Calculated properties

compound	symmetry	system	theory	result	measured
GaP (gallium phosphide)	P-6m2	-	PET-MAD-S 1.6 (machine-learned potential)	Hill-averaged shear modulus G_H 31.21 GPa; polycrystalline Young's modulus (Hill) 83.78 GPa; energy relative to zinc blende 660.4 meV atom⁻¹; Poisson's ratio (Hill) 0.342	GaP (F-43m): shear modulus = 56 GPa (polycrystal, 298 K), Young's modulus = 139 GPa (polycrystal, 298 K), Poisson's ratio = 0.305 (298 K)
In5Al3N4P4	P3m1	-	PET-OMAD-S+D3(BJ) (machine-learned potential)	Hill-averaged shear modulus G_H 34.89 GPa; polycrystalline Young's modulus (Hill) 93.86 GPa; elastic modulus C11 140.6 GPa; elastic modulus C12 74.04 GPa; elastic modulus C13 74.05 GPa; elastic modulus C33 192.7 GPa	-
ordered Ta₀.₅Nb₀.₅C	C2/m	C2/m order	PET-MAD-S 1.6 (machine-learned potential)	Hill-averaged shear modulus G_H 131.4 GPa; polycrystalline Young's modulus (Hill) 333.4 GPa; highest zone-center phonon frequency of the computed cell 616.6 cm-1; energy relative to the Cm ordering 3.014 meV atom⁻¹; Poisson's ratio (Hill) 0.269; v_L (polycrystal) 6.141 km/s	-
Sn₃Ge₈Si₃	Cm	-	SevenNet-0 (machine-learned potential)	Hill-averaged shear modulus G_H 14.47 GPa; polycrystalline Young's modulus (Hill) 39.55 GPa	-
ZnSe (zinc selenide)	P6₃mc	on the lattice of ZnS	DFT (LDA)	Hill-averaged shear modulus G_H 19.53 GPa; polycrystalline Young's modulus (Hill) 55.85 GPa; elastic modulus C11 156.2 GPa; elastic modulus C12 127.3 GPa; elastic modulus C13 107.1 GPa	unstrained ZnSe (F-43m): shear modulus = 29.1 GPa; unstrained ZnSe (cubic, F-43m): Young's modulus = 67.2 GPa
Al₃PAs₂	P3m1	-	GFN1-xTB (tight binding)	Hill-averaged shear modulus G_H 31.06 GPa; polycrystalline Young's modulus (Hill) 80.93 GPa; elastic modulus C11 117.8 GPa; elastic modulus C12 47.94 GPa; elastic modulus C13 39.48 GPa; elastic modulus C33 125.9 GPa	-
Cs₂CuBiF₆	P4/mmm	-	SevenNet-0 (machine-learned potential)	Hill-averaged shear modulus G_H 11.80 GPa; polycrystalline Young's modulus (Hill) 30.16 GPa; elastic modulus C11 87.41 GPa; elastic modulus C12 21.17 GPa; elastic modulus C13 12.87 GPa; elastic modulus C33 13.96 GPa	-
TiReFeNi	P4mm	-	MACE-MPA-0 (machine-learned potential)	Hill-averaged shear modulus G_H 45.76 GPa; polycrystalline Young's modulus (Hill) 126.7 GPa; elastic modulus C11 201.6 GPa; elastic modulus C12 184.6 GPa; elastic modulus C13 159.2 GPa; elastic modulus C33 229.8 GPa	-